First-principles data

Ga₃BN₂P₂ (space group P4̄m2, No. 115); vdW-DF-cx; conduction-band effective mass 0.16 m0
RhAgCs₂H₆ (space group P3̄m1, No. 164); DFT (PBEsol) (remark: doubtful); conduction-band effective mass 1.16 m0
In₂Cs₃I₅ (space group C2/m, No. 12); DFT (r2SCAN); conduction-band effective mass 0.81 m0
HgPb₂SeTe₂ (space group P1, No. 1); r²SCAN+rVV10 (remark: doubtful); conduction-band effective mass 0.27 m0
Ca₃GeO₅ (space group P4̄3m, No. 215); DFT (PBEsol); conduction-band effective mass 0.42 m0
AlAuSe₂ (space group I4̄2d, No. 122); DFT (r2SCAN); conduction-band effective mass 0.09 m0
Au₂BeSiTe₄ (space group I4̄, No. 82); DFT (PBEsol) (remark: doubtful: the gap is so narrow that the bands may be inverted); conduction-band effective mass 0.04 m0
SnCd₂SSe₂ (space group P3m1, No. 156); hybrid DFT (HSE06); conduction-band effective mass 0.63 m0
MgAl2ZrO6 (space group P-3m1); r²SCAN+rVV10 (remark: doubtful); conduction-band effective mass 4.77 m0
SrBa₅B₂P₂O₆ (space group P6̄m2, No. 187); DFT (r2SCAN); conduction-band effective mass 0.95 m0
BiCuSrTe₃ (space group P2₁/m, No. 11); DFT (r2SCAN); conduction-band effective mass 0.23 m0
TiHfPb₂Se₆ (space group P1̄, No. 2); hybrid DFT (HSE06); conduction-band effective mass 0.46 m0
CuAl3P2Se2 (space group P-4m2); hybrid DFT (HSE06); conduction-band effective mass 0.42 m0
K6B2Sb3As (space group P1); DFT (PBEsol); conduction-band effective mass 0.74 m0
Al₂GaN₃ (space group I4̄m2, No. 119); DFT (LDA); conduction-band effective mass 0.38 m0
AlTaF₆ (space group Fm3̄m, No. 225); DFT (r2SCAN); conduction-band effective mass 3.16 m0
InAl3P3Sb (space group P3m1); DFT (r2SCAN) (remark: doubtful); conduction-band effective mass 0.35 m0
Hg₄Be₂Te₅Se (space group Cm, No. 8); DFT (r2SCAN); conduction-band effective mass 0.08 m0
LuGe₂NbO₈ (space group I4̄, No. 82); DFT (PBEsol) (remark: doubtful); conduction-band effective mass 1.83 m0
ordered Cs₀.₇₅Rb₁.₂₅Te (space group Pm, No. 6); r²SCAN+D3(BJ); conduction-band effective mass 0.29 m0
TlAgNa₂Br₂Cl₄ (space group P1, No. 1); DFT (PBEsol); conduction-band effective mass 0.51 m0
CdSr₂Se₂F₂ (space group P4̄m2, No. 115); mTASK; conduction-band effective mass 0.42 m0
SbPO₄ (space group Cmcm, No. 63); DFT (PBEsol); conduction-band effective mass 0.67 m0
LuLiS₂ (space group P3̄m1, No. 164); DFT (r2SCAN); conduction-band effective mass 0.56 m0
WZn₂MgN₄ (space group I4̄2m, No. 121); DFT (r2SCAN); conduction-band effective mass 0.65 m0
IrLaPoO₆ (space group P312, No. 149); MGGAC; conduction-band effective mass 1.38 m0
HgZn₃SSe₂Te (space group Pmm2, No. 25); hybrid DFT (HSE06); conduction-band effective mass 0.11 m0
Ca₄Ba₂P₂SbAs (space group I4mm, No. 107); DFT (LDA); conduction-band effective mass 0.29 m0
ordered Si₀.₂₅Ge₀.₇₅Cl₂ (space group Pm, No. 6); rVV10 (remark: doubtful); conduction-band effective mass 0.29 m0
B₅N₄Sb (space group I4̄, No. 82); TASK; conduction-band effective mass 0.34 m0
AlGaIn₃As₅ (space group R3m, No. 160); r²SCAN+D4; conduction-band effective mass 0.04 m0
LiCsS (space group P4/nmm, No. 129); DFT (PBEsol) (remark: doubtful); conduction-band effective mass 0.63 m0